Computed values

r2SCAN+rVV10 run on ThSn2F8 (space group C2/m, No. 12) finished: conduction-band effective mass at 24° from the normal to the (001) plane = 0.89 m_e, electron m* (∥ b) = 0.96 m_e, electron m* at 7° relative to [10−1] = 1.3 m_e
DFT (r2SCAN) run on Ca2AgPuO6 (space group C2/m, No. 12) finished: electron effective mass at 14° from the c axis = 3.2 m_e, electron m* (∥ b) = 12 m_e, CB effective mass me* at 14° from the a* direction = 16 m_e
DFT (r2SCAN) run on RbEr(SeO3)Cl2 (space group P21/c) finished: electron m* (∥ b) = 3.3 m_e, conduction-band effective mass along a = 4.4 m_e
r2SCAN+U run on Cr2RhWO8 (space group Cmmm, No. 65) finished: conduction-band effective mass along a = 1.4 m_e, electron effective mass along the c axis = 6.5 m_e, electron m* (∥ b) = 27 m_e
r2SCAN+U run on defect antifluorite Li6CoO4 finished: ab-plane effective electron mass = 3.2 m_e, electron effective mass along the c axis = 3.8 m_e
r2SCAN+rVV10 run on C13H10N2O3 (space group P-1, No. 2) finished: effective mass of electrons at an angle of 12° to the crystallographic b axis = 2.4 m_e, CB effective mass me* at 11° from the a* direction = 2.7 m_e, electron effective mass at 3° from the c axis = 10 m_e
r2SCAN+rVV10 run on Rb2SnIBr5 (space group I4mm, No. 107) finished: ab-plane effective electron mass = 0.35 m_e, electron effective mass along the c axis = 0.28 m_e
DFT (r2SCAN) run on AcBeThN3 (space group P21/m, No. 11) finished: electron m* (∥ b) = 0.38 m_e, electron effective mass at 10° from the c axis = 0.50 m_e, CB effective mass me* at 10° from the a* direction = 1.3 m_e
DFT (r2SCAN) run on YCdIO6 (space group P-31c) finished: ab-plane effective electron mass = 0.43 m_e, electron effective mass along the c axis = 0.42 m_e
r2SCAN+rVV10 run on LaCuSe2 (space group P3m1, No. 156) finished: ab-plane effective electron mass = 0.77 m_e, electron effective mass along the c axis = 4.6 m_e
DFT (r2SCAN) run on La5Rh2O12 (space group C2/m, No. 12) finished: effective electron mass at 4° to the a direction = 19 m_e, electron m* (∥ b) = 41 m_e
r2SCAN+U run on NaCa2CeO4 (space group I4/mmm, No. 139) finished: ab-plane effective electron mass = 0.90 m_e, electron effective mass along the c axis = 0.58 m_e
r2SCAN+U+rVV10 run on Tl2GaTiBr6 (space group P-1, No. 2) finished: effective electron mass at 7° to the a direction = 1.4 m_e, conduction-band effective mass at 21° from the normal to the (001) plane = 6.1 m_e
r2SCAN+rVV10 run on C13H13N3O5 (space group P-1) finished: effective mass of electrons (15° from the normal to the a–c plane) = 23 m_e
DFT (r2SCAN) run on SrVHTeO6 (space group P21/c, No. 14) finished: electron m* (∥ b) = 1.7 m_e, electron effective mass along the c axis = 22 m_e, me* (⊥ bc) = 36 m_e
r2SCAN+rVV10 run on CaMgCl4 (space group P2/m) finished: electron m* (∥ b) = 0.44 m_e, electron effective mass at 14° from the c axis = 0.63 m_e, CB effective mass me* at 14° from the a* direction = 1.0 m_e
DFT (r2SCAN) run on α-Zn2P2O7 finished: electron m* (∥ b) = 0.42 m_e, electron m* at 6° relative to [10−1] = 0.43 m_e, conduction-band effective mass at 29° from the normal to the (001) plane = 0.50 m_e
r2SCAN+rVV10 run on GeOCl2 (space group Pnna) finished: electron m* (∥ b) = 0.61 m_e, conduction-band effective mass along a = 0.77 m_e, electron effective mass along the c axis = 0.84 m_e
DFT (r2SCAN) run on La5O4F7 (space group C2, No. 5) finished: electron m* (∥ b) = 2.1 m_e, electron effective mass along the c axis = 23 m_e
r2SCAN+rVV10 run on C2H8Br3CdN (space group P21/c, No. 14) finished: electron m* (∥ b) = 0.55 m_e, electron m* at 14° relative to [10−1] = 0.73 m_e, conduction-band effective mass at 21° from the normal to the (001) plane = 1.1 m_e
r2SCAN+rVV10 run on Rb2Na2PaSe4 (space group C2/m, No. 12) finished: electron m* (∥ b) = 2.6 m_e
r2SCAN+rVV10 run on RhTe6I3 (space group R-3c) finished: ab-plane effective electron mass = 0.49 m_e, electron effective mass along the c axis = 0.19 m_e
r2SCAN+U run on MgNiGeO4 (space group Imma, No. 74) finished: electron m* (∥ b) = 0.33 m_e, electron effective mass along the c axis = 0.37 m_e, conduction-band effective mass along a = 0.39 m_e
r2SCAN+rVV10 run on Tl4YNp3Se8 (space group R-3m, No. 166) finished: ab-plane effective electron mass = 0.70 m_e, electron effective mass along the c axis = 3.4 m_e
DFT (r2SCAN) run on Y4Ge3S12 (space group R3c, No. 161) finished: ab-plane effective electron mass = 5.1 m_e, electron effective mass along the c axis = 2.2 m_e
DFT (r2SCAN) run on AgCuS (space group Fddd) finished: electron m* (∥ b) = 0.14 m_e, electron effective mass along the c axis = 0.25 m_e, conduction-band effective mass along a = 0.57 m_e
DFT (r2SCAN) run on BiIr2O6 (space group P-31m) finished: ab-plane effective electron mass = 7.7 m_e, electron effective mass along the c axis = 7.1 m_e
r2SCAN+rVV10 run on Na3Pm2AcS6 (space group C2/m, No. 12) finished: electron m* (∥ b) = 0.50 m_e, CB effective mass me* at 10° from the a* direction = 0.55 m_e, electron effective mass at 10° from the c axis = 0.68 m_e
r2SCAN+U run on Sr3FeRhO6 (space group R-3c, No. 167) finished: ab-plane effective electron mass = 22 m_e, electron effective mass along the c axis = 19 m_e
DFT (r2SCAN) run on Sr3CaMn2O5S2 (space group I-4m2, No. 119) finished: ab-plane effective electron mass = 0.60 m_e
r2SCAN+U run on Ba2MgMo4(P2O7)4 (space group P1, No. 1) finished: effective mass of electrons at an angle of 11° to the crystallographic b axis = 14 m_e, electron m* at 20° relative to [10−1] = 18 m_e, electron m* at 15° relative to [1−11] = 23 m_e
r2SCAN+rVV10 run on LiPtH2F8 (space group P-1, No. 2) finished: electron m* at 16° relative to [110] = 9.9 m_e, electron m* at 20° relative to [1−10] = 30 m_e